BaSr3Au6 [Amm2] by PET-OMAD-S (machine-learned potential) => average volume per atom 27.2 Å³/atom
Ba2SrFe2SnO9 [P-3m1] by DFT-r2SCAN => average volume per atom 12.5 Å³/atom
VHf2S6 [P-31m] by rVV10 => average volume per atom 21.1 Å³/atom
InMnF3 [C2/m] by DFT-HSE06 (remark: not the ground state) => average volume per atom 18.9 Å³/atom
Sc4AsS3 [I4/mmm] by r²SCAN+D3(BJ)-ATM => average volume per atom 18.2 Å³/atom
TiIrGe [P-62m] by DFT-r2SCAN => average volume per atom 15.3 Å³/atom
YPtAg2 [I4/mmm] by PET-OMAD-S (machine-learned potential) => average volume per atom 18.2 Å³/atom
Ba2SrV2O8 [R-3m] by DFT-r2SCAN => average volume per atom 15.4 Å³/atom
Zn4P2BrCl [I-4] by PBEsol+D3(BJ) => average volume per atom 21.4 Å³/atom
Rb2K2OBr2 [I4/mmm] by DFT-PBEsol => average volume per atom 32.4 Å³/atom
Li2MgZrS4 [P2/m] by DFT-r2SCAN => average volume per atom 18.0 Å³/atom
La3RhO7 [Cmcm] by DFT-r2SCAN => average volume per atom 14.4 Å³/atom